First-principles data

V2CuAl3 (P63/mmc, hexagonal) by r²SCAN -> formation energy relative to the convex hull 7 meV per atom
Mn2FeSn3 (Cmmm, orthorhombic) by r²SCAN -> formation energy relative to the convex hull 18 meV per atom, electronic DOS g(EF) 0.38 per eV per atom, Sommerfeld parameter γ from the bare DOS at EF 5.34 mJ/(mol K²), ΔHf (incl. SOC) -0.015 eV per atom
NaMoO2 (P2/c, monoclinic) by r²SCAN+U -> formation energy relative to the convex hull 0.0 meV per atom, calculated density 5.35 g cm⁻³
Cs6Br5 (C2/m, monoclinic) by r²SCAN+rVV10 -> formation energy relative to the convex hull 54 meV per atom, atomization energy per atom 2.92 eV per atom, calculated density 3.49 g cm⁻³
V3Zn3Al (P63/m, hexagonal) by r²SCAN -> formation energy relative to the convex hull 83 meV per atom
Cs3Y2NpTe6 (C2/m, monoclinic) by r²SCAN+rVV10 -> formation energy relative to the convex hull 3 meV per atom
LiMoCl6 (P1, triclinic) by r²SCAN+U+rVV10 -> formation energy relative to the convex hull 8 meV per atom, calculated density 2.83 g cm⁻³
Gd2Re2Si2B (C2/m, monoclinic) by r²SCAN -> formation energy relative to the convex hull 9 meV per atom
Ba5P3 (P63/mcm, hexagonal) by r²SCAN+rVV10 -> formation energy relative to the convex hull 0.0 meV per atom, atomization energy per atom 3.91 eV per atom
Ba5Bi2P (Pnma) by r²SCAN+rVV10 -> formation energy relative to the convex hull 0.0 meV per atom, atomization energy per atom 3.66 eV per atom, calculated density 5.75 g cm⁻³, ΔHf (incl. SOC) -1.174 eV per atom
MgIn3Ga2 (C2/m, monoclinic) by r²SCAN -> formation energy relative to the convex hull 78 meV per atom
VMnAl (P3m1, trigonal) by r²SCAN -> formation energy relative to the convex hull 41 meV per atom
Ba6AgN3 (P-1, triclinic) by r²SCAN+rVV10 -> formation energy relative to the convex hull 32 meV per atom, atomization energy per atom 3.66 eV per atom, electronic DOS g(EF) 0.23 per eV per atom, Sommerfeld parameter γ from the bare DOS at EF 5.3 mJ/(mol K²), calculated density 5.03 g cm⁻³
HfTiZnIn (P4mm) by r²SCAN -> formation energy relative to the convex hull 43 meV per atom
Sr4BiO6 (R-3c, rhombohedral) by r²SCAN -> formation energy relative to the convex hull 92 meV per atom, atomization energy per atom 4.86 eV per atom, ΔHf (incl. SOC) -2.411 eV per atom
MoCr3Rh4 (I4/mmm, tetragonal) by r²SCAN -> formation energy relative to the convex hull 40 meV per atom
BaAg2AsS4 (I222) by r²SCAN+rVV10 -> formation energy relative to the convex hull 95 meV per atom, atomization energy per atom 3.68 eV per atom
CuCr3O8 (C2/m, monoclinic) by r²SCAN+U -> formation energy relative to the convex hull 41 meV per atom
Sm3Tl5 (Cmcm, orthorhombic) by r²SCAN -> formation energy relative to the convex hull 0.0 meV per atom, ΔHf (incl. SOC) -0.514 eV per atom
Sr5Sn2Bi (I4/mcm) by r²SCAN -> formation energy relative to the convex hull 0.0 meV per atom, atomization energy per atom 3.10 eV per atom, calculated density 4.86 g cm⁻³, ΔHf (incl. SOC) -0.870 eV per atom
Ca6MgRh2 (Immm, orthorhombic) by r²SCAN -> formation energy relative to the convex hull 26 meV per atom, atomization energy per atom 3.05 eV per atom, electronic DOS g(EF) 0.53 per eV per atom, Sommerfeld parameter γ from the bare DOS at EF 11.34 mJ/(mol K²), calculated density 2.95 g cm⁻³
Sm2BiO2 (I4/mmm) by r²SCAN -> formation energy relative to the convex hull 0.0 meV per atom, ΔHf (incl. SOC) -2.880 eV per atom
Rb2PaSnTe4 (P2/m, monoclinic) by r²SCAN+rVV10 -> formation energy relative to the convex hull 1 meV per atom
Ba3Cr2PuO9 (P-3m1, trigonal) by r²SCAN+U -> formation energy relative to the convex hull 44 meV per atom